Simulation summary

## amorphous Ga-Zn oxide (Ga:Zn = 5:1), O atom (bonded to 3 Ga; 3.52 Å from the defect) at an O vacancy holding one H (charge -1; as H on metal; the missing O was bonded to 2 Ga and 2 Zn; nearest metals Zn at 1.6 Å, Ga at 1.8 Å, Ga at 2.1 Å, Zn at 2.2 Å and Ga at 3.2 Å)
HSE06 on r²SCAN geometries results
remark: such values missed their lab check; a learned potential made the glass; metals trap two of the electrons
nuclear quadrupole coupling constant C_Q of ¹⁷O: 5.75 MHz

## Zn4SeS3 in P-43m, fluorine substituting for sulfur, an ordered alloy, with the pure elements as reservoirs
HSE results
remark: not checked against measurements
energy of defect formation with the Fermi level at the gap centre: -1.06 eV
most stable charge state with the Fermi level at midgap: 1 e
formation energy E_f of the defect with charge +1 for a Fermi level at the top of the valence band: -2.58 eV
formation energy E_f of the defect with charge -1 for a Fermi level at the top of the valence band: 2.05 eV